Simulation summary

| compound | system | functional | remark | Te 3d core-level shift relative to the perfect crystal [eV] |
|---|---|---|---|---|
| zincblende CdTe | substitutional Sb on the Cd site (Sb<sub>Cd</sub>), charge +1, atom: Te with 3 Cd at 2.89 Å and 1 Sb at 2.97 Å, 3.0 Å from the defect | PBEsol ΔSCF on r2SCAN geometries | such values missed their lab check, which had only other elements | 0.30 |